When thermal ALD of Ru on Ru(0001) using Ru(TMM)(p-cymene) followed by O₂ (doses: 10 Pa for 2 s then 100 Pa for 10 s, with 5 s purges, cymene: p-cymene, tmm: trimethylenemethane) is calculated with a mean-field microkinetic model on rev-vdW-DF2 (worse than guessing on published processes) (remark: this model missed its lab check; the model has no sink for the precursor's carbon, so any that stays limits growth; self-limited growth), the net Ru growth per cycle (300 °C) is 1.4 atoms/nm² and the net Ru growth per cycle (400 °C) is 1.7 atoms/nm².
We ran GGA-PBEsol on polar o-ZrO₂ co-doped on the cation sublattice with Sr (3.12%) and Mo (3.12%) (zero external stress, random alloy modelled by one Zr₃₀SrMoO₆₄ SQS) (remark: not checked against measurements) and found that its Hill bulk modulus is 186 GPa and its Hill shear modulus is 95 GPa.
We ran optB88-vdW//r2SCAN+rVV10 on Mo(CO)6 adsorbed on a full inhibitor layer of C6H6 (bound by C6H6 → C6H5* + ½ H2; 2.6 per nm²), less one molecule per cell, on bare Mo(110) surface (1.54 nm² supercell) (remark: not checked against measurements; the adsorbed molecule has taken so much charge that it has all but reacted) and found that its molecular adsorption energy (negative if bound) is -4.06 eV.
We ran PBEsol on rescaled r2SCAN geometries on brittle cleavage on a (10-10) plane containing an interstitial hydrogen layer in Si₃N₄ (#176) (structure type: β-Si₃N₄, 9.06 H/nm² = 2 per in-plane primitive cell, net cell charge: 0, interlayer distance at cut: 1.24 Å, termination: Si on both sides) (remark: not checked against measurements; may be of another magnetic state) and found that its change in the rigid work of separation per H atom (from the pure crystal's) is -2.45 eV, its peak traction (in rigid separation, estimated at r2SCAN's peak opening) is 26.9 GPa and its relative change in the peak traction (from the pure crystal's, estimated at r2SCAN's peak opening) is -50.1 %.